Calculated properties

Zn5CdGeO8 [No. 71] / PBEsol+D3(BJ) / E_form -1.52 eV per atom
MgGeO3 [R-3], R-3 order with 62% unlike pairs / hybrid DFT (HSE06) / E_form -2.08 eV per atom; vs measured: MgGeO3 (phase not stated): formation enthalpy = -1208.3 kJ/mol (298 K)
SrNi2Ga2 [No. 139] / MACE-MPA-0 (machine-learned potential) / E_form -0.40 eV per atom
Y2Sc2BiS3 [No. 65] / DFT (r2SCAN) / E_form -1.84 eV per atom
Cd5ZnS2Te4 [No. 8] / DFT (r2SCAN) / E_form -0.62 eV per atom
AlB2-type hafnium diboride [No. 191] / DFT (LDA) / E_form -1.18 eV per atom; vs measured: formation enthalpy = -80 kcal/mol (298 K)
La2AgAuIn4 [No. 38] / DFT (r2SCAN) / E_form -0.60 eV per atom
K2HgGeSe4 [I-42m] / TPSS / E_form -0.74 eV per atom
Ti2NbMo3 [No. 166] / PET-MAD-S 1.6 (machine-learned potential) / E_form -0.01 eV per atom
Rh4Cu2In2BC [No. 139] / vdW-DF-C09 (remark: doubtful: it includes the strain energy of another functional's geometry) / E_form -0.12 eV per atom
MgCrRh4Ga2 [No. 123] / hybrid DFT (HSE06) / E_form -0.79 eV per atom
SrCaPt6Ga4 [P6/mmm] / PET-MAD-S 1.6 (machine-learned potential) / E_form -0.94 eV per atom
TiMnRhGe [No. 216] / BEEF-vdW / E_form -0.56 eV per atom
LaScP2 [No. 166] / DFT-PBEsol / E_form -1.50 eV per atom
MnFeCd [No. 62] / N12 (remark: doubtful: it includes the strain energy of another functional's geometry) / E_form 0.41 eV per atom
ordered Sn0.2Ge0.8S [No. 71] / DFT-PBEsol / E_form -0.32 eV per atom